Simulation summary

At the GGA-PBEsol level, one adsorbed Nb atom on an Ru(10-10) substrate (remark: the same calculation in r2SCAN+rVV10 missed its lab check on barriers; the search for paths was incomplete) shows a ΔE_hop, easy direction of 0.247 eV and a hopping diffusion barrier along the second easiest direction of 1.239 eV.

According to ωB97M-V//ωB97X-D3(BJ), an intermediate of the gas-phase silylation Ir(EtCp)(CO)2 + SiH4 → Ir(SiH3)(CO)2 + EtCpH (singlet, whose only reacting bonds are the old Ir-C and the new Ir-Si; EtCpH: 1-ethylcyclopentadiene) (remark: not checked against measurements) has a 298 K enthalpy referenced to the isolated reactants of 15.9 kJ mol⁻¹.

At the RPBE on rescaled r2SCAN geometries level, an Ar interstitial defect in AlTiN₂ (space group I4₁/amd) (most stable site, Ar takes a site of N and pushes that atom out, Ar next to 3 Al and 5 N and 3 Ti, host N displaced off the lattice sites, Ar taken from Ar gas) (remark: not checked against measurements; the small cell strains the interstitial, raising its energy) shows an E_sol (no ZPE) of 13.64 eV and a solution energy including r2SCAN zero-point energy of 13.70 eV.

According to optB86b-vdW on r2SCAN geometries, Zn dissolved in Ta (space group P4₂/mnm) (remark: the same calculation in r2SCAN missed its lab check) has an activation energy for interstitial diffusion at equilibrium, referenced to the most stable site of 3.66 eV.

According to DD-PBE0 on HSE06 geometries, In on Ga's site next to Mn on Ga's site in wurtzite GaN (space group P63mc) (charge 0, spin 2, about Cs symmetry, nucleus: Ga with 4 N at 1.93 to 1.96 Å, 3.23 Å from the atom with the most spin, mean of 2 alike) has a ⁶⁹Ga quadrupolar coupling constant CQ of -6.74 MHz and a net spin within the atom's Voronoi cell of 0.011 electrons.

At the r2SCAN on HSE06 geometries level, Co on Al's site in wurtzite AlN (space group P63mc) (charge +1, spin 5/2, about C3v symmetry, nucleus: Co with 4 N at 1.90 Å, part of the defect and with the most spin) (remark: transition-metal guests' couplings missed their lab check; the orbital term is left out, and may be large; in a test radical the isotropic part was over 25% off the all-electron value) shows an isotropic hyperfine coupling constant of ⁵⁹Co of -106 MHz and a b(⁵⁹Co) (defined by A∥ = a + 2b) of 0.58 MHz.

At the HSE06 on r2SCAN+rVV10 geometries level, monoclinic Hf₀.₅Zr₀.₅O₂ (P21/c) (film constrained in plane to the (011) net of the polar phase, biaxially strained by +3%, own lowest-energy orientation, alloy modeled by one Hf₁₆Zr₁₆O₆₄ SQS) (remark: not checked against measurements) shows a highest occupied electronic level measured from that of the polar Pca2_1 film, with energies lined up at the anions of -0.07 eV and a conduction band edge relative to that of the polar Pca21 film, with levels aligned at the anions of -0.20 eV.

At the GGA-PBEsol level, Ti at the coincidence interface of Ir(111) with bcc Ta(110) (one solute atom per 0.77 nm², matched at 6:5 surface cells, rotated by 19.5°, Ta strained by 0.8% and -1.3%) (remark: not checked against measurements; an idealized interface, with no sites tried inside the Ta) shows a solute segregation energy to the lowest-energy site from a substitutional site in bulk Ir (negative if bound) of 0.09 eV.

According to r2SCAN on HSE06 geometries, the Ga-Ga pair (Ga_Ge–Ga_Ge) in rutile GeO₂ (charge 0, spin 1, about Cs symmetry, nucleus: Ga with 6 O at 1.87 to 2.08 Å, part of the defect, 2.04 Å from the atom with the most spin) has a ⁶⁹Ga quadrupolar coupling constant CQ of 16.8 MHz and a net spin within the atom's Voronoi cell of -0.011 electrons.

According to r2SCAN ΔSCF on r2SCAN+rVV10 geometries, an S atom (in SH; bonded to H, and to 2 Ga of the surface) of reacted H2S (split into SH (on Ga) and H (on O)) on bare β-Ga₂O₃ (010) surface (coverage 0.73 × 10¹⁴ cm⁻²) (remark: not checked against measurements; the surface is metastable, as it has a lower form; other products may be lower) has a S 2p3/2 chemical shift referenced to the sulfur atom bonded to 2 H in the free H₂S molecule of -1.23 eV, an initial-state contribution to the sulfur 2p3/2 chemical shift from sulfur with 2 bonded hydrogen neighbours in H₂S vapour of 1.26 eV and a S 2p3/2 final-state shift (screening part only) vs. S bonded to 2 H in H₂S(g) of -2.49 eV.

At the HISS level, an In vacancy near the Al₂O₃/cation-terminated In₀.₅Ga₀.₅As(001) interface (0.3 Å deep in In₀.₅Ga₀.₅As from its bottom cation-terminated (001) interface with Al₂O₃ (interface 2), site with 2 As and 3 O nearest neighbors) (remark: one site in one model; includes a wider rearrangement of the stack; not converged with the cell's size; the same calculation in HSE06 missed its lab check) shows a disproportionation energy U_eff for 2 D^q → D^(q+1) + D^(q−1), q = -1 of 1.62 eV and a disproportionation energy U_eff for 2 D^q → D^(q+1) + D^(q−1), q = -2 of -0.67 eV.

According to r²SCAN, an O atom (bonded to 2 In and 2 Zn; 3.82 Å from the defect) at an O vacancy with one H 4.0 Å away (charge -1; as H on metal; the missing O was bonded to 4 Zn; the metals nearest to the vacant site are In at 1.9 Å, Zn at 2.0 Å, Zn at 2.0 Å, Zn at 2.0 Å and In at 3.2 Å) in amorphous In-Zn oxide (In:Zn = 1:5) (remark: such values missed their lab check; a learned potential made the glass; it may ionize in a larger cell; metals trap two of the electrons, and in HSE06 such forms are almost never as stable as charge +1; the sign means little, as η is near 1) has a ¹⁷O QCC (C_Q) of -2.81 MHz and an EFG asymmetry parameter η of 0.98.